[r²SCAN+rVV10//rev-vdW-DF2] CH adlayer on the Si-terminated CoSi2 (111) facet, surface cell area 1.12 nm² (remark: not checked against measurements; the surface itself rearranges): mean formation energy per adsorbate at 8.1 per nm², against CH4(g) and H2(g) = 1.63 eV, mean formation energy per adsorbate at 9.9 per nm², against CH4(g) and H2(g) = 1.65 eV, mean formation energy per adsorbate at 10.8 per nm², against CH4(g) and H2(g) = 1.68 eV
[optB88-vdW//rev-vdW-DF2] adsorbed atomic nickel on Ni/Si-terminated NiSi(111), surface cell area 1.16 nm² (remark: not checked against measurements; lies above a mixture of thinner and denser layers in rev-vdW-DF2; may be far too high, as forms that rebuild the surface were set aside): average formation energy per adsorbate with respect to solid Ni, 10.4 adsorbates/nm² = -0.09 eV
[rev-vdW-DF2] layer of F adatoms on RuSi(110) (CsCl structure, mixed Ru+Si termination), surface cell area 0.97 nm² (remark: not checked against measurements): adsorbate formation energy averaged over the layer, 1.0 nm⁻², with the chemical potential set by F2(g) = -3.52 eV, adsorbate formation energy averaged over the layer, 4.1 nm⁻², with the chemical potential set by F2(g) = -3.45 eV, adsorbate formation energy averaged over the layer, 6.2 nm⁻², with the chemical potential set by F2(g) = -3.41 eV, adsorbate formation energy averaged over the layer, 8.2 nm⁻², with the chemical potential set by F2(g) = -3.37 eV
[optB88-vdW//rev-vdW-DF2] an adlayer of NH2 on N/Ti-terminated TiN(100), 1.07 nm² cell (remark: not checked against measurements; the surface itself rearranges; at best metastable in rev-vdW-DF2; a forced packing, past saturation): mean formation energy per adsorbate at 13.0 per nm², against NH3(g) and H2(g) = 0.06 eV
[RPBE//rev-vdW-DF2] CH3C adlayer on the Si-terminated NiSi2 (111) facet, surface cell area 1.15 nm² (remark: not checked against measurements; the surface itself rearranges; lies above a mixture of thinner and denser layers in rev-vdW-DF2): mean formation energy per adsorbate at 3.5 per nm², against CH4(g) and H2(g) = 3.10 eV
[rev-vdW-DF2] CH3C on Ir(211), surface cell area 1.09 nm²: mean formation energy per adsorbate at 8.2 per nm², against CH4(g) and H2(g) = 1.04 eV, mean formation energy per adsorbate at 9.1 per nm², against CH4(g) and H2(g) = 1.20 eV, mean formation energy per adsorbate at 11.0 per nm², against CH4(g) and H2(g) = 1.51 eV
[RPBE//rev-vdW-DF2] BH on W(110), surface cell area 1.14 nm² (remark: lies above a mixture of thinner and denser layers in rev-vdW-DF2): mean formation energy per adsorbate at 2.6 per nm², against BH3(g) and H2(g) = -1.77 eV, mean formation energy per adsorbate at 10.5 per nm², against BH3(g) and H2(g) = -1.70 eV
[r²SCAN+rVV10//rev-vdW-DF2] an adlayer of CH2CHCH2 on Al/Ir-terminated IrAl(110), 1.02 nm² cell (remark: not checked against measurements): mean formation energy per adsorbate at 1.0 per nm², against CH4(g) and H2(g) = 2.10 eV, mean formation energy per adsorbate at 2.0 per nm², against CH4(g) and H2(g) = 2.05 eV, mean formation energy per adsorbate at 2.9 per nm², against CH4(g) and H2(g) = 2.14 eV, mean formation energy per adsorbate at 3.9 per nm², against CH4(g) and H2(g) = 2.17 eV, mean formation energy per adsorbate at 4.9 per nm², against CH4(g) and H2(g) = 2.63 eV, mean formation energy per adsorbate at 7.8 per nm², against CH4(g) and H2(g) = 3.65 eV